First-principles data

With r2SCAN meta-GGA, we obtain for LaPd₂Al₂ [P4/nmm, No. 129] an atomic volume of 19.7 Å³/atom.
With r2SCAN meta-GGA, we obtain for Sc2CoGe2 [C2/m] a mass density of 5.75 g/cm3, a formation energy ΔEcp relative to the most competing phases of 12 meV/atom, an atomisation energy per atom of 4.87 eV per atom and a density of states at the Fermi level of 0.57 per eV per atom.